Formula, Space group, Functional, Result
C6H10HgO2, P21/c, r2SCAN+rVV10, Hg 5d PDOS per atom integrated over occupied states 9.8; occupied Hg 5d band centre relative to the VBM -5.54 eV; H 1s PDOS per atom integrated over occupied states 0.6; occupied H 1s band centre relative to the VBM -5.06 eV; C 2p PDOS per atom integrated over occupied states 2.9; occupied C 2p band centre relative to the VBM -4.84 eV
YCu4In8, I4/mmm, r²SCAN, In 5p PDOS per atom integrated over occupied states 2.2; occupied In 5p band centre relative to EF -4.01 eV
Mg2In, P-1, r²SCAN, In 5s PDOS per atom integrated over occupied states 1.6; occupied In 5s band centre relative to EF -5.54 eV; In 5p PDOS per atom integrated over occupied states 3.2; occupied In 5p band centre relative to EF -2.74 eV
ZrPdCuIn, F-43m, r²SCAN, In 5s PDOS per atom integrated over occupied states 1.1; occupied In 5s band centre relative to EF -6.42 eV; In 5p PDOS per atom integrated over occupied states 2.6; occupied In 5p band centre relative to EF -2.93 eV
Ba2Zn4AlGe3, P-4m2, r²SCAN, Ba 5p PDOS per atom integrated over occupied states 6.0; occupied Ba 5p band centre relative to EF -13.45 eV; Zn 3d PDOS per atom integrated over occupied states 10; occupied Zn 3d band centre relative to EF -7.51 eV; Al 3p PDOS per atom integrated over occupied states 2.7; occupied Al 3p band centre relative to EF -2.74 eV
ZnMnGa4Se8, C2, r2SCAN+rVV10, Ga 4p PDOS per atom integrated over occupied states 1.7; Se 4p PDOS per atom integrated over occupied states 4.6; occupied Se 4p band centre relative to the VBM -2.42 eV
YRh5Si2, Immm, r²SCAN, Y 4d PDOS per atom integrated over occupied states 1.9; occupied Y 4d band centre relative to EF -2.53 eV; Rh 4d PDOS per atom integrated over occupied states 8.4; occupied Rh 4d band centre relative to EF -2.68 eV; Si 3p PDOS per atom integrated over occupied states 2.6; occupied Si 3p band centre relative to EF -4.27 eV
FrKSnO3, C2/c, r²SCAN, K 3p PDOS per atom integrated over occupied states 6.0; occupied K 3p band centre relative to the VBM -12.29 eV; Sn 5s PDOS per atom integrated over occupied states 0.7; occupied Sn 5s band centre relative to the VBM -5.75 eV; Sn 5p PDOS per atom integrated over occupied states 1.0; occupied Sn 5p band centre relative to the VBM -3.06 eV
Rb2Pb2Ti2O7, P-3m1, r²SCAN, Rb 4p PDOS per atom integrated over occupied states 6.0; occupied Rb 4p band centre relative to the VBM -8.91 eV; Pb 6s PDOS per atom integrated over occupied states 1.6; occupied Pb 6s band centre relative to the VBM -5.30 eV; Pb 6p PDOS per atom integrated over occupied states 1.2; occupied Pb 6p band centre relative to the VBM -2.08 eV
BaBeCl4, P21/m, r2SCAN+rVV10, Ba 5p PDOS per atom integrated over occupied states 6.0; occupied Ba 5p band centre relative to the VBM -10.54 eV; Cl 3p PDOS per atom integrated over occupied states 5.6; occupied Cl 3p band centre relative to the VBM -1.33 eV
double perovskite Ba2HoSbO6, -, r²SCAN, Ba 5p PDOS per atom integrated over occupied states 5.9; occupied Ba 5p band centre relative to the VBM -10.61 eV; Ho 5d PDOS per atom integrated over occupied states 1.4; occupied Ho 5d band centre relative to the VBM -2.49 eV; Sb 5s PDOS per atom integrated over occupied states 0.7; occupied Sb 5s band centre relative to the VBM -7.26 eV
BaSrTi2O6, I4mm, r²SCAN, Ba 5p PDOS per atom integrated over occupied states 5.9; occupied Ba 5p band centre relative to the VBM -10.04 eV; Ti 3d PDOS per atom integrated over occupied states 2.0; occupied Ti 3d band centre relative to the VBM -3.20 eV; O 2p PDOS per atom integrated over occupied states 5.1; occupied O 2p band centre relative to the VBM -2.22 eV